Calculations on O-vacancy defect near the interface of an amorphous Al2O3 film on amorphous InGaZn4O7 (interface 1, depth 2.2 Å into a-InGaZn4O7, 4 zinc neighbors) with TASK (remark: one site in one model; shallow levels aren't counted; a lower structure may be missing) yield a stable defect charge at EF − EV = 0, with EV that of a-InGaZn4O7 of 2 e and a thermodynamically stable charge state for EF at the a-InGaZn4O7 CBM of 0.00 e.